First-principles data

## ErMnGe (Pnma)
r2SCAN results
ε″ (interband, 3 eV): 11
ε″ (interband, 5 eV): 8.8

## La2Zn2Sn (Cmmm)
r2SCAN results
ε″ (interband, 3 eV): 13
ε″ (interband, 5 eV): 8.2

## antiperovskite Co3PdN
r2SCAN results
ε″ (interband, 0.5 eV): 24
ε″ (interband, 0.75 eV): 32
ε″ (interband, 1 eV): 30
ε″ (interband, 1.25 eV): 29
ε″ (interband, 1.5 eV): 28
ε″ (interband, 2 eV): 25

## SrAgIn (Imm2)
r2SCAN results
ε″ (interband, 3 eV): 6.3
ε″ (interband, 5 eV): 3.9

## Ag6InSb (P4/mmm)
r2SCAN results
ε″ (interband, 0.5 eV): 121
ε″ (interband, 0.75 eV): 68
ε″ (interband, 1 eV): 28
ε″ (interband, 1.25 eV): 17
ε″ (interband, 1.5 eV): 14
ε″ (interband, 2 eV): 13

## TmAsSe (Pnma)
r2SCAN results
ε″ (interband, 3 eV): 5.7
ε″ (interband, 5 eV): 11

## PdSn4 (Ccce)
r2SCAN results
ε″ (interband, 0.5 eV): 125
ε″ (interband, 0.75 eV): 87
ε″ (interband, 1 eV): 57
ε″ (interband, 1.25 eV): 53
ε″ (interband, 1.5 eV): 49
ε″ (interband, 2 eV): 36

## ScPd2Al2 (C2/m)
r2SCAN results
ε″ (interband, 0.5 eV): 31
ε″ (interband, 0.75 eV): 28
ε″ (interband, 1 eV): 27
ε″ (interband, 1.25 eV): 22
ε″ (interband, 1.5 eV): 22
ε″ (interband, 2 eV): 18